## monoclinic Ge2Si2C [Cm], neutral V_Ge (next to 1 C), 50-atom supercell
HISS results
density of states within about 0.4 eV of the Fermi level: 0.109 states/eV per atom